Crystal; Case; Functional; Remark; q_Bader(C) with the core hole (hole charge included) [e]; Adsorbate Bader electron gain in the core-hole state (overstates charge transfer)
pristine monoclinic ZrO2(-111); C atom (bonded to 2 O, and to O and Zr of the surface) of intact adsorbed CO2, coverage 0.75 × 10¹⁴ cm⁻²; r²SCAN on r²SCAN+rVV10 geometries; less sure, as electrons probably drifted into a level that the hole pulls down; 0.95; 0.89